DFT results

Ta2Ge (101) [I4/mcm, tetragonal], 4.0 Å film by PET-OMat-S (machine-learned potential) => surface formation energy 1.85 J/m²